Formula & Symmetry & System & Functional & Remark & Result \\
\hline
N vacancy with added OH near the interface of Si3N4 on the polar faces of GaN & - & 1.4 Å into the GaN from interface 1, the Ga face, (0001), of GaN against Si3N4 & HISS & one site in one model; the passivant doesn't stay bonded at the defect; includes a wider rearrangement of the stack; not checked against measurements & energy of the passivation reaction with O₂ and H₂ molecules as atom reservoirs, Fermi level at the mid-gap of GaN, exothermic < 0 -4.52 eV; defect passivation reaction energy from H₂O evolving 1/2 H₂, exothermic negative, EF at midgap of GaN -1.76 eV \\
reaction Al(CH3CH(CH2)CH3)3* → Al(CH3CH(CH2)CH3)2* + CH3CH(CH2)CH3* on Al/Ni-terminated NiAl(110) precovered with 1.2 iPr-amd per nm² & - & 1.64 nm² cell, iPr-amd: N,N'-diisopropylacetamidinate & harmonic transition-state theory on RPBE//rev-vdW-DF2 & getting through the layer probably has a higher barrier; may be too fast, as any rise to the separated fragments isn't counted & log10 of the probability of reaction per impinging gas molecule at 300 °C, provided the layer does not block it -34.6 \\
Si(111) slab with F surface coverage of 19.5 atoms per square nanometre, built from the bare (2×2) surface with adatoms and rest atoms & - & 1.53 nm² cell & r²SCAN+rVV10 & a rebuilt layer, which a real surface needn't reach; from a provisional projection & ⟨ICOHP⟩ of F–Si bonds, added F bound to 1 Si -8.61 eV; mean BO(F–Si) by ICOBI, added F bonded to 1 Si 0.68 \\
S diffusion along the Σ3 (111)[1-10] symmetric tilt grain boundary in fcc Rh & - & - & GGA-PBEsol & the same calculation in r2SCAN missed its lab check & Em(S_Rh–V_Rh) along [11̄0] 1.22 eV; Em(S_Rh–V_Rh) along [112̄] 1.22 eV; S interstitial(cy) migration barrier along [11̄0] 1.53 eV; S interstitial(cy) migration barrier along [112̄] 1.53 eV \\
tin solute at the Σ7 CSL symmetric tilt boundary (321)[1̄11] in fcc iridium & - & one solute atom per 0.83 nm² & r²SCAN & only its sign was checked against measurements & effect of solute on work of separation, per solute atom, Rice-Wang (positive = cohesion-enhancing, negative = embrittling), without solute rearrangement to other surface sites -1.68 eV; W_sep(segregated) − W_sep(clean), as-cleaved solute position -0.32 J/m^2 \\
clean β-Si₃N₄ (0001) surface after reconstruction & - & one impact of a neutral 35 eV Ar atom, incident along the normal, aimed at a point 0.1 Å from the highest Si atom, on a line that passes 0.10 Å from Si 0.6 Å below the top and 1.66 Å from N at the top, slab at 0 K & r²SCAN molecular dynamics & one trajectory, not a mean & maximum depth d_max of Ar below the topmost host atom (negative above it) -0.47 angstrom; shortest distance reached between the projectile and any nitrogen atom 1.99 angstrom; shortest distance reached between the projectile and any silicon atom 1.41 angstrom; max. recoil KE of any Si slab atom 14.42 eV; max. recoil KE of any N slab atom 7.11 eV \\
the aqueous cleavage of the Si-O bond of SiH(GeH3)2-OH (a cluster model of SiGe) by water (helped by H3PO4) & - & 3 further explicit waters, etchant at 1 mol/L, associative path & ωB97M-V/SMD//B3LYP-D4 & this method missed its lab check; the change with temperature is unreliable & Gibbs free energy barrier at 80 °C (largest rise from the reactants or any preceding minimum) 78.1 kJ/mol; log₁₀(k_TST/s⁻¹) per bond (80 °C, [etchant] = 1 M) 1.3; Gibbs free energy barrier at 160 °C (largest rise from the reactants or any preceding minimum) 94.7 kJ/mol; log₁₀(k_TST/s⁻¹) per bond (160 °C, [etchant] = 1 M) 1.5 \\
gaseous ZnEt2(OMe2) & - & name: (dimethyl ether)diethylzinc & binary-encounter-Bethe (BEB) theory on G0W0 levels//ωB97X-D3(BJ) & not checked against measurements & total electron-impact ionization cross section at 70 eV 23.6 Å²; total electron-impact ionization cross section at 100 eV 23.3 Å²; total electron-impact ionization cross section at 200 eV 19.1 Å²; total electron-impact ionization cross section at 500 eV 11.6 Å²; total electron-impact ionization cross section at 1000 eV 7.23 Å² \\
La₂Si₂O₇ glass & - & reaction Si-O + CH3OH → Si-OCH3 + H-O of one molecule with one Si-O bond, at one 1.63 Å bond picked for a low transition state and for a low product, with the attacked Si bonded to 4 O, and the leaving O to 1 Si and 2 La at angles of 100° and 130° to the bond & r²SCAN on r²SCAN+rVV10 geometries & barely checked against measurements; a learned potential made the glass; other bonds change too; probably about 0.2 eV too low, to judge by coupled cluster on molecules; the search is unsure in glasses with a metal; the highest of 2 saddles; includes the molecule's move from another atom, where it may react more easily & reaction barrier measured from the molecule's most stable state beside the bond 0.24 eV \\
a-InGaZnO (In:Ga:Zn = 1:2:1) & - & Ga atom (bonded to 4 O at 1.82 to 1.89 Å), defect-free, quenched sample 5 & r²SCAN & such values missed their lab check; a learned potential made the glass & C_Q(⁷¹Ga) 19.7 MHz; EFG asymmetry parameter η 0.18 \\
H2 adsorbed on Al-terminated Al3Ti(110) precovered with 8.6 CH3 per nm² & - & 1.4 nm² cell & rev-vdW-DF2 & the layer has a lower arrangement that the search missed; the layer is metastable & d(H–H) in the adsorbate 0.75 angstrom \\
the reaction Co(tmeda)Cl2(g) + 2/3 Al(CH3)3(g) → Co(s) + 2/3 AlCl3(g) + CH3N(CH3)CHCHN(CH3)CH3(g) + 2 CH4(g) & - & tmeda: tetramethylethylenediamine & optB88-vdW//rev-vdW-DF2 & this method missed its lab check, putting depositions too far uphill & E_elec(products) − E_elec(reactants) -1.48 eV; ΔrG at 200 °C, pi = 1 bar for every gas -2.77 eV; ΔrG at 300 °C, pi = 1 bar for every gas -3.01 eV; ΔrG at 400 °C, pi = 1 bar for every gas -3.25 eV \\
MgO & Fm-3m & Ga on Mg's site next to Sc on Mg's site, charge -1, spin 1/2, about C2v symmetry, nucleus: O with 5 Mg at 2.03 to 2.13 Å and 1 Sc at 2.20 Å, 2.2 Å from the atom with the most spin, mean of 2 alike & r²SCAN on HSE06 geometries & in a test radical the isotropic part was over 25% off the all-electron value & ¹⁷O isotropic hyperfine coupling constant -7.71 MHz; anisotropic ¹⁷O hyperfine coupling constant b (A∥ = a + 2b) -4.69 MHz \\
Ga_Si near the interface of an a-SiO₂ layer on a-InGaZnO₄ (model #2) & - & 5.7 Å into the amorphous SiO2 from interface 1, at a site bonded to 4 O & HSE & one site in one model; this method missed its lab check & vertical charge transition level above the VBM of amorphous InGaZnO₄ (charge 0 → -1) 2.05 eV; E_relax after vertical transition (0 → -1) 1.73 eV; mass-weighted displacement ΔQ between charge states 0 and -1 3.2 amu^½ Å \\
MgZnSe₂ & No. 115 & copper substituting for magnesium, an ordered alloy & r²SCAN+rVV10 with HSE06 band edges & such peaks were too low in GaN; this method missed its lab check on levels & vertical emission energy for radiative electron capture by the 0 state 1.49 eV \\
diffusion of the interstitial O along the coincidence interface of tetragonal MoSi2(110) with β-Si3N4(0001) & - & matched at 3:1 surface cells, rotated by 29.9°, Si3N4 strained by 3.1% and 2.8% & GGA-PBEsol & the same calculation in r2SCAN missed its lab check; an idealized interface; some host atoms leave their sites in the lowest form & segregation energy relative to the same defect in bulk MoSi₂ (negative = favourable) -3.53 eV \\
Al₄Sb₃As & No. 215 & platinum substituting for aluminum, an ordered alloy & HSE & - & zero-phonon line energy E_ZPL for capture of a hole by the defect with charge -1 0.74 eV; dFC (hole capture, initial charge state -1) 0.15 eV; avg. phonon energy (h⁺ capture at q = -1) 24 meV; S (Huang–Rhys, lower bound) for h⁺ capture at q = -1 6.2; classical barrier ΔEb for non-radiative hole capture in the -1 charge state 0.59 eV; emission peak energy for radiative hole capture in charge state -1 0.59 eV \\
(110) RuAl with 6.0 Cl nm⁻² on its terrace & - & etch step *RuCl3 + *Cl → RuCl4(g) (the Ru is an adatom, and takes Cl from the terrace), 1.00 nm² cell & r²SCAN+rVV10 & r2SCAN+rVV10's magnetism here may be an artefact; the saddle may be that of another motion & Ru-Cl separation at the saddle point (bond formed in the reaction) 3.29 angstrom; Ru–Cl distance at the saddle point, shorter of two bonds broken by the reaction 2.66 angstrom; r‡(Ru-Cl), longer of two cleaved bonds 2.66 angstrom; Al-Cl separation at the saddle point (bond broken in the reaction) 2.55 angstrom; ω_imag at the TS, lower bound on its absolute value 78 cm^-1 \\
the reaction MoCl5* → MoCl4* + Cl* on Mo(321) precovered with 10.8 NH per nm² & - & 1.11 nm² cell & r²SCAN+rVV10//rev-vdW-DF2 & the same calculation in rev-vdW-DF2 missed its lab check on clean surfaces' barriers; the saddle has no imaginary mode on a rigid slab; the layer rearranges into a higher form than its reference, and a lower one may exist; the clean surface's value is doubtful & change in transition-state energy from the clean surface, with both energies relative to the gas 3.54 eV \\
hydroxylated, reconstructed SrO-terminated (001) surface of tetragonal SrTiO₃, with OH bridging two Sr and lattice OH, after replacing 0.8 OH per nm² by F & - & reaction OH(surface) + HF(g) → F(surface) + H2O(g), 1.21 nm² cell & RPA@PBEsol//r²SCAN+rVV10 & not checked against measurements & average reaction energy from zero to this coverage -0.77 eV \\
reaction Si2H6* → SiH3SiH2* + H* on Si-terminated MnP-type RhSi(011) (axes b < a < c) precovered with 4.4 PF3 per nm² & - & 1.58 nm² cell & RPBE//rev-vdW-DF2 & an adsorbed state may be short-lived & reverse barrier referenced to the products adsorbed separately 0.32 eV \\
gaseous In(iPr-fmd)2 & - & name: bis(N,N'-diisopropylformamidinato)indium & binary-encounter-Bethe (BEB) theory on G0W0 levels//ωB97X-D3(BJ) & not checked against measurements & total electron-impact ionization cross section at 50 eV 52.1 Å²; total electron-impact ionization cross section at 70 eV 54.9 Å²; total electron-impact ionization cross section at 100 eV 53.3 Å²; total electron-impact ionization cross section at 200 eV 42.3 Å²; total electron-impact ionization cross section at 500 eV 24.9 Å²; total electron-impact ionization cross section at 1000 eV 15.1 Å² \\
SiI₃N(C(CH₃)(NCH₃))(CH₃)* → Me-amd* + SiI₃* over NiSi(010), Ni/Si termination, axes b < a < c & - & Me-amd: N,N'-dimethylacetamidinate & harmonic transition-state theory on r²SCAN+rVV10//rev-vdW-DF2 & the same calculation in rev-vdW-DF2 missed its lab check on barriers; a lower, chelated state may have been missed; the path may rise further; only an estimate, as no saddle converged; further bonds break past the saddle & log10(kf/s⁻¹) at 200 °C 7.4; log10(kf/s⁻¹) at 300 °C 8.3; log10(kf/s⁻¹) at 400 °C 8.9 \\
amorphous Ga-Zn oxide (Ga:Zn = 1:5) & - & O atom (bonded to 4 Zn at 1.92 to 2.00 Å) (the lower in coupling of 2 such), defect-free, quenched sample 7 & HSE06 on r²SCAN geometries & such values missed their lab check; a learned potential made the glass; the sign means little, as η is near 1 & ¹⁷O quadrupole coupling constant (C_Q) -2.17 MHz \\